crystal  space group  theory  result
CaAl₂TiO₆ (calcium aluminum titanium oxide)  C2/c  r2SCAN meta-GGA  electric field gradient Vzz at Ca 3.74 ×10²¹ V/m²; EFG asymmetry parameter η at the Ca site 0.49; absolute value of eQV_zz/h at the calcium nucleus 3.69 MHz; highest Ca NQR frequency 0.772 MHz; electric field gradient Vzz at Al -1.10 ×10²¹ V/m²; EFG asymmetry parameter η at the Al site 0.34
Gd₂CBr  P6₃/mmc  r2SCAN meta-GGA  electric field gradient Vzz at Gd 10.2 ×10²¹ V/m²; EFG asymmetry parameter η at the Gd site 0.00; absolute value of eQV_zz/h at the gadolinium nucleus 312 MHz; highest Gd NQR frequency 156 MHz; electric field gradient Vzz at C 0.52 ×10²¹ V/m²; EFG asymmetry parameter η at the C site 0.00
CaTiTa(PO₄)₃  R3c  r²SCAN+U  electric field gradient Vzz at P -1.83 ×10²¹ V/m²; EFG asymmetry parameter η at the P site 0.64
intermetallic La₈ZnBi₅  I-4  r²SCAN+rVV10  electric field gradient Vzz at Zn -2.00 ×10²¹ V/m²; EFG asymmetry parameter η at the Zn site 0.00; absolute value of eQV_zz/h at the zinc nucleus 5.89 MHz; highest Zn NQR frequency 1.77 MHz
Sb₂Te₂S  Pnma  r²SCAN+rVV10  electric field gradient Vzz at S -14.5 ×10²¹ V/m²; EFG asymmetry parameter η at the S site 0.62; absolute value of eQV_zz/h at the sulfur nucleus 24.3 MHz; highest S NQR frequency 12.9 MHz
intermetallic SrFeAl₉  P6₃/mmc  r2SCAN meta-GGA  electric field gradient Vzz at Sr -1.86 ×10²¹ V/m²; EFG asymmetry parameter η at the Sr site 0.00; absolute value of eQV_zz/h at the strontium nucleus 13.7 MHz; highest Sr NQR frequency 2.29 MHz; electric field gradient Vzz at Fe -0.88 ×10²¹ V/m²; EFG asymmetry parameter η at the Fe site 0.00
ScFe₂P₂ (scandium iron phosphide)  I4/mmm  r2SCAN meta-GGA  electric field gradient Vzz at Sc -1.88 ×10²¹ V/m²; EFG asymmetry parameter η at the Sc site 0.00; absolute value of eQV_zz/h at the scandium nucleus 9.99 MHz; highest Sc NQR frequency 2.14 MHz; electric field gradient Vzz at Fe -0.70 ×10²¹ V/m²; EFG asymmetry parameter η at the Fe site 0.00
Cs₂LiF₃ (cesium lithium fluoride)  C2/m  r2SCAN meta-GGA  electric field gradient Vzz at Li 0.074 ×10²¹ V/m²; EFG asymmetry parameter η at the Li site 0.36; absolute value of eQV_zz/h at the lithium nucleus 0.071 MHz; highest Li NQR frequency 0.036 MHz
FeAu₂InO₆ (iron gold indium oxide)  C2/c  r²SCAN+U  electric field gradient Vzz at Fe 7.29 ×10²¹ V/m²; EFG asymmetry parameter η at the Fe site 0.15; electric field gradient Vzz at In 17.8 ×10²¹ V/m²; EFG asymmetry parameter η at the In site 0.43; absolute value of eQV_zz/h at the indium nucleus 332 MHz; highest In NQR frequency 54.4 MHz
Eu₂AtBr₃  P6₃mc  r²SCAN+rVV10  electric field gradient Vzz at At 9.29 ×10²¹ V/m²; EFG asymmetry parameter η at the At site 0.00
BiSb9  Cm  r²SCAN+rVV10  electric field gradient Vzz at Bi -7.90 ×10²¹ V/m²; EFG asymmetry parameter η at the Bi site 0.88; absolute value of eQV_zz/h at the bismuth nucleus 80.6 MHz; highest Bi NQR frequency 12.6 MHz
MnTeF₂  R-3m  r²SCAN+U+rVV10  electric field gradient Vzz at F -3.05 ×10²¹ V/m²; EFG asymmetry parameter η at the F site 0.00
CaIn6Sn2  P-3m1  r2SCAN meta-GGA  electric field gradient Vzz at Ca -1.13 ×10²¹ V/m²; EFG asymmetry parameter η at the Ca site 0.00; absolute value of eQV_zz/h at the calcium nucleus 1.12 MHz; highest Ca NQR frequency 0.239 MHz; electric field gradient Vzz at Sn -4.49 ×10²¹ V/m²; EFG asymmetry parameter η at the Sn site 0.00
intermetallic Ca₃Zn₂In₂  Cmmm  r2SCAN meta-GGA  electric field gradient Vzz at Zn 6.64 ×10²¹ V/m²; EFG asymmetry parameter η at the Zn site 0.02; absolute value of eQV_zz/h at the zinc nucleus 19.6 MHz; highest Zn NQR frequency 5.87 MHz; electric field gradient Vzz at In 4.08 ×10²¹ V/m²; EFG asymmetry parameter η at the In site 0.38
CaLaTeSe  R3m  r²SCAN+rVV10  electric field gradient Vzz at Ca 0.12 ×10²¹ V/m²; EFG asymmetry parameter η at the Ca site 0.00; absolute value of eQV_zz/h at the calcium nucleus 0.116 MHz; highest Ca NQR frequency 0.025 MHz; electric field gradient Vzz at La -0.83 ×10²¹ V/m²; EFG asymmetry parameter η at the La site 0.00
RbPbMoO₅ (rubidium lead molybdenum oxide)  C2/c  r2SCAN meta-GGA  electric field gradient Vzz at Rb 4.27 ×10²¹ V/m²; EFG asymmetry parameter η at the Rb site 0.46; absolute value of eQV_zz/h at the rubidium nucleus 13.8 MHz; highest Rb NQR frequency 7.13 MHz; electric field gradient Vzz at Pb -62.0 ×10²¹ V/m²; EFG asymmetry parameter η at the Pb site 0.14
NiIrSe₆ (nickel iridium selenide)  P-1  r2SCAN meta-GGA  electric field gradient Vzz at Ni -13.2 ×10²¹ V/m²; EFG asymmetry parameter η at the Ni site 0.11; absolute value of eQV_zz/h at the nickel nucleus 51.9 MHz; highest Ni NQR frequency 26.0 MHz
Sn3GeSe4  P2/c  r²SCAN+rVV10  electric field gradient Vzz at Ge 3.63 ×10²¹ V/m²; EFG asymmetry parameter η at the Ge site 0.68; absolute value of eQV_zz/h at the germanium nucleus 17.2 MHz; highest Ge NQR frequency 2.76 MHz
Mg₂Ir₅AlSi₂ (magnesium iridium aluminum silicide)  P4/mbm  r2SCAN meta-GGA  electric field gradient Vzz at Mg 0.96 ×10²¹ V/m²; EFG asymmetry parameter η at the Mg site 0.63; absolute value of eQV_zz/h at the magnesium nucleus 4.62 MHz; highest Mg NQR frequency 1.30 MHz; electric field gradient Vzz at Al 0.72 ×10²¹ V/m²; EFG asymmetry parameter η at the Al site 0.00
ordered Ta₁.₅Nb₀.₅Co  Fmm2  r2SCAN meta-GGA  electric field gradient Vzz at Nb 5.31 ×10²¹ V/m²; EFG asymmetry parameter η at the Nb site 0.32; absolute value of eQV_zz/h at the niobium nucleus 41.1 MHz; highest Nb NQR frequency 6.79 MHz; electric field gradient Vzz at Co 0.92 ×10²¹ V/m²; EFG asymmetry parameter η at the Co site 0.31
C₈H₇BrO₃  P2₁/c  r²SCAN+rVV10  electric field gradient Vzz at Br 75.3 ×10²¹ V/m²; EFG asymmetry parameter η at the Br site 0.15; absolute value of eQV_zz/h at the bromine nucleus 562 MHz; highest Br NQR frequency 282 MHz
Hg₃Se₂F₂  I2₁3  r2SCAN meta-GGA  electric field gradient Vzz at Se -4.30 ×10²¹ V/m²; EFG asymmetry parameter η at the Se site 0.00; electric field gradient Vzz at F -3.54 ×10²¹ V/m²; EFG asymmetry parameter η at the F site 0.00
Ac3V2N6  I4/mmm  r2SCAN meta-GGA  electric field gradient Vzz at V 4.60 ×10²¹ V/m²; EFG asymmetry parameter η at the V site 0.00; absolute value of eQV_zz/h at the vanadium nucleus 5.78 MHz; highest V NQR frequency 1.24 MHz
Ba₂Rh₃PdSb₄ (barium rhodium palladium antimonide)  P-4m2  r2SCAN meta-GGA  electric field gradient Vzz at Ba 1.37 ×10²¹ V/m²; EFG asymmetry parameter η at the Ba site 0.63; absolute value of eQV_zz/h at the barium nucleus 7.83 MHz; highest Ba NQR frequency 4.17 MHz; electric field gradient Vzz at Pd 3.77 ×10²¹ V/m²; EFG asymmetry parameter η at the Pd site 0.00